First-principles data

Compound & System & Theory & Remark & Contact hyperfine parameter for O-17 [MHz] & Oxygen-17 principal hyperfine parameter A of smallest magnitude [MHz] & Intermediate-magnitude principal value of the ¹⁷O hyperfine tensor [MHz] & Largest-magnitude principal value of the ¹⁷O hyperfine tensor [MHz] \\
\hline
amorphous InGaZnO4 of low density (5.24 g/cm³) & O atom (neighbours Zn at 1.97 Å (which has 4 O), Zn at 1.98 Å (4 O), In at 2.15 Å (5 O), In at 2.22 Å (6 O); 2.53 Å from the defect) at an O vacancy (charge +1; the missing O was bonded to 2 In and 1 Zn; nearest metals In at 2.0 Å, In at 2.0 Å, Zn at 2.2 Å, Zn at 3.1 Å and Ga at 3.1 Å) & HSE06 on r2SCAN geometries & not checked against measurements; a learned potential made the glass; this form is never the stable one in HSE06 & -68.6 & -57.1 & -57.2 & -91.6 \\